When Ru at the Σ9 (221)[1-10] symmetric tilt grain boundary in fcc Cu (substituting on the most open Cu site, one solute atom per 0.77 nm²) is calculated with r²SCAN (remark: this method missed its lab check), the energy of the segregated solute minus that of the solute on a substitutional site in bulk Cu is 0.10 eV.